DFT results

According to DFT-HSE06, NaBrO2 (space group P2_1/c) has a calculated minimum direct band gap of 3.68 eV and a calculated E_g^SOC of 3.64 eV.

At the DFT-HSE06 level, C12H12N2O6 (space group P-1) shows a calculated minimum direct band gap of 3.82 eV and a calculated E_g^SOC of 3.82 eV.

At the DFT-HSE06 level, C12H24N3O12Sm (space group R3) (remark: 4f levels left out) shows a calculated minimum direct band gap of 6.71 eV.

At the DFT-r2SCAN level, KYbW2O8 (space group C2/c) shows a calculated minimum direct band gap of 0.92 eV and a calculated E_g^SOC of 0.78 eV.

According to DFT-HSE06, CeEuAgTe2Se (space group Cmcm) has a calculated minimum direct band gap of 1.57 eV.

At the DFT-HSE06 level, TbCrO4 (terbium chromium oxide) (space group I4_122) (remark: 4f levels left out) shows a calculated minimum direct band gap of 2.31 eV.

At the r²SCAN+rVV10 level, PaBr2Cl (space group Imm2) shows a calculated minimum direct band gap of 0.70 eV and a calculated E_g^SOC of 0.50 eV.

According to r²SCAN+rVV10, K2NdP2S7 (space group P2_1/c) (remark: 4f levels left out) has a calculated minimum direct band gap of 2.59 eV.